{"formula": "LiCl", "sg": "P63mc", "xc": "r2SCAN", "1D u_rms(Li) at 298 K [Å]": 0.171, "1D u_rms(Cl) at 298 K [Å]": 0.154}
{"formula": "NaBa4B3N6", "sg": "Im-3m", "xc": "r2SCAN", "1D u_rms(Na) at 298 K [Å]": 0.124, "1D u_rms(Ba) at 298 K [Å]": 0.111, "1D u_rms(B) at 298 K [Å]": 0.097, "1D u_rms(N) at 298 K [Å]": 0.116}
{"formula": "Rb2NaCo(CN)6", "sg": "P21/c", "xc": "r2SCAN", "1D u_rms(Rb) at 298 K [Å]": 0.187, "1D u_rms(Na) at 298 K [Å]": 0.147, "1D u_rms(Co) at 298 K [Å]": 0.127, "1D u_rms(C) at 298 K [Å]": 0.147, "1D u_rms(N) at 298 K [Å]": 0.188}
{"formula": "Sc3CrO6", "sg": "R-3", "xc": "r2SCAN+U", "1D u_rms(Sc) at 298 K [Å]": 0.060, "1D u_rms(Cr) at 298 K [Å]": 0.055, "1D u_rms(O) at 298 K [Å]": 0.069}
{"formula": "L12 Pt3In", "sg": "Pm-3m", "xc": "r2SCAN", "1D u_rms(Pt) at 298 K [Å]": 0.075, "1D u_rms(In) at 298 K [Å]": 0.075}
{"formula": "LiNdSn", "sg": "P63mc", "xc": "r2SCAN", "1D u_rms(Li) at 298 K [Å]": 0.153, "1D u_rms(Nd) at 298 K [Å]": 0.094, "1D u_rms(Sn) at 298 K [Å]": 0.091}
{"formula": "AlB2-type NbB2", "sg": "P6/mmm", "xc": "r2SCAN", "1D u_rms(Nb) at 298 K [Å]": 0.051, "1D u_rms(B) at 298 K [Å]": 0.059}
{"formula": "Mn5C2", "sg": "C2/c", "xc": "r2SCAN", "1D u_rms(Mn) at 298 K [Å]": 0.069, "1D u_rms(C) at 298 K [Å]": 0.082}
{"formula": "La2ZnRuO6", "sg": "R-3", "xc": "r2SCAN", "1D u_rms(La) at 298 K [Å]": 0.083, "1D u_rms(Zn) at 298 K [Å]": 0.074, "1D u_rms(Ru) at 298 K [Å]": 0.060, "1D u_rms(O) at 298 K [Å]": 0.101}
{"formula": "YPtSn", "sg": "P-62m", "xc": "r2SCAN", "1D u_rms(Y) at 298 K [Å]": 0.079, "1D u_rms(Pt) at 298 K [Å]": 0.080, "1D u_rms(Sn) at 298 K [Å]": 0.074}
{"formula": "Ba4Zr3O10", "sg": "I4/mmm", "xc": "r2SCAN", "1D u_rms(Ba) at 298 K [Å]": 0.086, "1D u_rms(Zr) at 298 K [Å]": 0.057, "1D u_rms(O) at 298 K [Å]": 0.105}
{"formula": "Sr5Bi2O2", "sg": "P4/mmm", "xc": "r2SCAN+rVV10", "1D u_rms(Sr) at 298 K [Å]": 0.107, "1D u_rms(Bi) at 298 K [Å]": 0.102, "1D u_rms(O) at 298 K [Å]": 0.098}
{"formula": "weberite-type Ag2NiCrF7", "sg": "Imma", "xc": "r2SCAN+U", "1D u_rms(Ag) at 298 K [Å]": 0.140, "1D u_rms(Ni) at 298 K [Å]": 0.089, "1D u_rms(Cr) at 298 K [Å]": 0.077, "1D u_rms(F) at 298 K [Å]": 0.128}
{"formula": "Cs2IrBr4Cl2", "sg": "I4/mmm", "xc": "r2SCAN+rVV10", "1D u_rms(Cs) at 298 K [Å]": 0.170, "1D u_rms(Ir) at 298 K [Å]": 0.146, "1D u_rms(Br) at 298 K [Å]": 0.163, "1D u_rms(Cl) at 298 K [Å]": 0.169}
{"formula": "monoclinic lanthanum dititanate", "xc": "r2SCAN", "1D u_rms(La) at 298 K [Å]": 0.081, "1D u_rms(Ti) at 298 K [Å]": 0.067, "1D u_rms(O) at 298 K [Å]": 0.085}
{"formula": "Cu2InAlSe4", "sg": "I-42m", "xc": "r2SCAN", "1D u_rms(Cu) at 298 K [Å]": 0.136, "1D u_rms(In) at 298 K [Å]": 0.108, "1D u_rms(Al) at 298 K [Å]": 0.099, "1D u_rms(Se) at 298 K [Å]": 0.101}